Simulation summary

| formula | symmetry | system | theory | remark | result |
|---|---|---|---|---|---|
| monoclinic hafnia | P21/c, No. 14 | Mo interstitial, net spin 1 μB at charge +5 and 2 μB at charge +4 | DD-r2SCAN | the spin is unsure; an unsure charge correction; such values missed their lab check | emission linewidth at 0 K for electron capture by the +5 charge state 0.54 eV |
| diamond cubic silicon | - | Tc interstitial, net spin 0 μB at charge +1 and 1 μB at charge 0 | HISS | such values missed their lab check | emission linewidth at 0 K for electron capture by the +1 charge state 0.05 eV; luminescence band width at 0 K for capture of a hole by the defect with charge 0 0.06 eV |